Simulation summary

When Hg3TeSe2 (Cmc2_1) is calculated with GAM, the cell volume per atom is 35.0 Å³ per atom.